Calculated properties

Formula, Space group, Method, Result
Fe4Cu3YbO12, Im-3, r²SCAN+U, distance between the nearest copper and oxygen atoms 1.86 angstrom; distance between the nearest iron and oxygen atoms 1.99 angstrom; distance between the nearest ytterbium and oxygen atoms 2.57 angstrom
Zr6C3O2, C2/m, r²SCAN, mean net atomic charge of Zr from Bader analysis 1.62 e; mean net atomic charge of C from Bader analysis -2.23 e; mean net atomic charge of O from Bader analysis -1.52 e
PtCa3N, Pnma, r²SCAN, L* (CIELAB colour) 57; a* 8; yellowness (b*) -19; C*ab 20
Pt5Ru2La12, C2/m, r²SCAN, main component Vzz of the EFG tensor at Ru -8.17 ×10²¹ V/m²; asymmetry parameter of the electric field gradient at Ru 0.70; magnitude of the Ru quadrupole coupling constant 90.9 MHz; highest nuclear quadrupole resonance frequency of ruthenium 25.3 MHz
BaIn2TiF8, P2/m, r²SCAN+U, electron DOS mass mde 2.8 m_e; effective DOS Nc (T = 300 K) 1.2e+20 cm^-3; ΔE to next CB 0.01 eV; hole effective mass mp* 1.3 m_e; hole DOS effective mass 1.8 m_e; NV (300 K) 6.1e+19 cm^-3
Na4OsO5, I4, r²SCAN, Os magnetic moment 0.80 Bohr magnetons
In2PdMg5, I4/mmm, r²SCAN, main component Vzz of the EFG tensor at Pd -2.68 ×10²¹ V/m²; asymmetry parameter of the electric field gradient at Pd 0.00; magnitude of the Pd quadrupole coupling constant 42.8 MHz; highest nuclear quadrupole resonance frequency of palladium 12.8 MHz; main component Vzz of the EFG tensor at In -1.43 ×10²¹ V/m²; asymmetry parameter of the electric field gradient at In 0.00
BaLaAuSeS2, Cmcm, r²SCAN+rVV10 shifted to the HSE06 gap, real part of the refractive index for E ∥ a at 589 nm 2.82; nb(589 nm) 2.72; refractive index n in the crystallographic c direction at λ = 589 nm 2.77
CoNiRa2S4, P4mm, r²SCAN, bulk resistivity times mean free path along the axis where the product is largest 260 ×10⁻¹⁶ Ω m²
ScZrFeGe2, C2/m, r²SCAN, single-crystal elastic constant C11 214 GPa; single-crystal elastic constant C12 83.1 GPa; single-crystal elastic constant C13 56.0 GPa; single-crystal elastic constant C22 208 GPa; single-crystal elastic constant C23 70.8 GPa; single-crystal elastic constant C33 239 GPa
MnBa2F6, P-3m1, r²SCAN+U shifted to the HSE06 gap, photon energy hν at the 1 per micron onset of direct absorption 6.32 eV; computed excess of the optical onset over the energy gap 0.38 eV; photon energy hν at the 10 per micron onset of direct absorption 9.12 eV; direct absorption coefficient at 589 nm 0.00 per μm; η_max of an ideal 0.5 μm thick solar cell (direct transitions only) 0.0 %
HgRbIF2, P21/m, r²SCAN+rVV10, formation energy relative to the convex hull 37 meV atom⁻¹; cohesive energy per atom 2.72 eV atom⁻¹; density 5.56 g/cm^3; spin-orbit-corrected formation energy per atom -1.748 eV atom⁻¹